Formula  Case  Theory  Remark  Zero-point correction to the forward barrier (with hydrogen) [eV]  Zero-point correction to the forward barrier (with deuterium) [eV]  Zero-point correction to the reverse barrier (with hydrogen) [eV]  Zero-point correction to the reverse barrier (with deuterium) [eV]  Zero-point correction to the reaction energy (with hydrogen) [eV]  Zero-point correction to the reaction energy (with deuterium) [eV]
N vacancy near the interface of Si₃N₄ on the polar faces of GaN  3.9 Å into the GaN from interface 1, the Ga face, (0001), of GaN against Si3N4, total charge +2, reaction: H in the N vacancy → the vacancy + H on a nearby anion  r2SCAN  one path at one site in one model; a higher saddle may be missing; the products have a lower arrangement; only H's modes are counted; not checked against measurements  -0.014  -0.010  -0.179  -0.126  0.164  0.116
a Ge dangling bond (backed by two O and one Ge) near the interface of GeO2 on Ge(001) (model 2)  1.1 Å into the amorphous GeO2 from interface 1, total charge 0, reaction: Ge• + HF → Ge-F + H  r2SCAN  one path at one site in one model; a route with other bond changes is lower; an end point may not be fully relaxed; more than one step, with one saddle converged; the path dips below its start; only H's modes are counted; not checked against measurements  -0.246  -0.174  -0.003  -0.002  -0.243  -0.172